{"compound": "ordered W0.75Mo0.25Ge0.25Si1.75", "space_group": "Pm, no. 6", "system": "point defect V_Si× (site 6 of 7), pure-element reservoirs, 24-atom supercell", "method": "DFT (PBEsol)", "E_f [eV]": 3.09}